First-principles data

Calculations on Ti₂Pt₂GeSi in R3m with r2SCAN meta-GGA yield an average volume per atom of 17.2 Å3/atom.
Calculations on ZrTiSnS6 in P3m1 (+1% uniaxial strain along [11-20]) with rVV10 (remark: doubtful: the cells may differ in a second way, such as a distortion that only some of them made, so their differences needn't come from the stated change) yield a strain energy of 0.553 meV atom⁻¹.
Calculations on the In-Sc-Cu compound InScCu₄ in F-43m with DFT (PBEsol) (remark: without LO-TO splitting) yield a highest-frequency Γ mode without LO–TO splitting of 315 cm-1.
With SCAN, we obtain for the Ba-Zn-Al compound BaZn₂Al₃ in P6/mmm (remark: doubtful: it includes the strain energy of another functional's geometry) an E_f of -0.24 eV per atom.
Calculations on the Y-Zn-Ga compound YZn₂Ga₂ in I4/mmm with HSE06 hybrid DFT yield a bulk modulus K of 80 GPa.
With MACE-MPA-0 (machine-learned potential), we obtain for MgMnCr₄Se₈ (magnesium manganese chromium selenide) in F-43m (remark: without LO-TO splitting) a highest-frequency Γ mode without LO–TO splitting of 277 cm-1.
Calculations on Li₂NaZnF₆ (lithium sodium zinc fluoride) in I4/m with r2SCAN meta-GGA yield a lowest ω_opt(Γ) (< 0 if imaginary) of -217.3 cm-1.
Calculations on SrCaYAgSe₄ in P2/m with HSE06 hybrid DFT yield a computed minimum direct band gap of 2.238 eV.
Calculations on Mo₄GeSn₃ in P-43m with TM yield an average volume per atom of 27.7 Å3/atom.
With r2SCAN meta-GGA, we obtain for the Sr-Pt-Hg compound SrPt₂Hg₃ in P6/mmm ([0001]–[11-20] shear strain: +2.25%) an electronic density of states near the Fermi level (within about 0.2 eV) of 0.381 states/eV per atom, a strain energy of 1.237 meV atom⁻¹ and a shear component of the stress tensor of 0.745 GPa.
Calculations on the Zr-Cu-Pd-Al compound ZrCuPdAl in F-43m with mBEEF yield an E_f of -0.72 eV per atom.
With DFT (PBEsol), we obtain for the Sr-Pt-Zn-Al compound SrPt₂ZnAl in I-4m2 a bulk modulus K of 102 GPa.
Calculations on GaAlAsSb in Pmc2₁ with r2SCAN meta-GGA (remark: without LO-TO splitting) yield a highest-frequency Γ mode without LO–TO splitting of 352 cm-1.
With r2SCAN meta-GGA, we obtain for Y3Ir2Pd in P4/mmm an E_f of -0.91 eV per atom.
With HSE06 hybrid DFT, we obtain for the Au-Al compound Au₃Al in P4/mmm an electronic density of states near the Fermi level (within about 0.2 eV) of 0.263 states/eV per atom.
With r2SCAN meta-GGA, we obtain for Zn₄SnGeO₈ in C2/m (remark: doubtful) a hole conductivity effective mass (directional harmonic mean) of 1.233 m₀.
Calculations on Co2AuCu in P4/mmm with HSE06 hybrid DFT (remark: without LO-TO splitting) yield a highest-frequency Γ mode without LO–TO splitting of 233 cm-1.
With HSE06 hybrid DFT, we obtain for Zr₂CoSi₂ (zirconium cobalt silicide) in C2/m (under uniaxial strain of +1.6% in the [010] direction) (remark: without LO-TO splitting) a highest-frequency Γ mode without LO–TO splitting of 413 cm-1.
With HSE06 hybrid DFT, we obtain for In₂AlPTe₃ in Cm a me* of 0.14 m₀.
Calculations on the Zr-Pt-Pd compound Zr₂PtPd in Amm2 with vdW-DF2 yield an average volume per atom of 20.7 Å3/atom.
Calculations on HfNbSi2C4 in P3m1 with vdW-DF-cx yield an electronic density of states near the Fermi level (within about 0.2 eV) of 0.381 states/eV per atom.
Calculations on the Zr-Nb-Zn compound Zr₃NbZn₂ in P4/mmm with MACE-MPA-0 (machine-learned potential) yield an E_f of -0.17 eV per atom.
With DFT (PBEsol), we obtain for the Zr-In-Zn compound Zr₃In₂Zn in P4/mmm a ρλ perpendicular to the c-axis of 11.89 10⁻¹⁶ Ω m², a ρλ along the c-axis of 54.32 10⁻¹⁶ Ω m², a Poisson's ratio νH in the Hill approximation of 0.293, an isotropic aggregate VP of 4.717 km/s, a polycrystalline transverse sound velocity of 2.551 km/s and a Debye temperature from elastic wave velocities of 311.9 K.
Calculations on the Ta-Cr-Mn compound TaCrMn in Imma with r2SCAN meta-GGA yield a lowest ω_opt(Γ) (< 0 if imaginary) of 145.9 cm-1.
Calculations on ThNBr in P4/nmm with DFT (PBEsol) (remark: doubtful: it relaxed to a cell whose proportions differ from the given one's by over 8%) yield a computed minimum direct band gap of 2.488 eV.
Calculations on BeCu2Br4 in I-42m with TM yield a hole conductivity effective mass (directional harmonic mean) of 1.220 m₀.
With RPA@r²SCAN, we obtain for TiTaS₃Se in P3m1 an E_f of -1.28 eV per atom.
Calculations on CsRbLi₄BiSb in Pmm2 (at p = 2 GPa) with HSE06 hybrid DFT yield an a-axis length of 4.718 Å, a b-axis lattice constant of 7.265 Å, a unit-cell edge length c of 6.655 Å, a crystallographic density Dx of 4.199 g/cm^3, a ⟨dNN⟩ of 2.931 Å and a shortest Rb–X distance (X in the first shell) of 3.469 Å.
With MS-B86bl, we obtain for the Ca-Pd-Bi compound CaPdBi in F-43m an average volume per atom of 26.1 Å3/atom.
Calculations on the Ti-Ag compound TiAg in P4/mmm with EAM (force field) yield a maximum zone-centre vibrational frequency of the computational cell of 257.0 cm-1.
Calculations on Sr₃SbBr₃ in Pm-3m with SG4 yield a computed bandgap energy of 1.44 eV.
Calculations on the Ta-Ru compound Ta₂Ru in P4/mmm with SevenNet-l3i5 (machine-learned potential) yield a ΔE relative to I4/mmm of 81.63 meV atom⁻¹.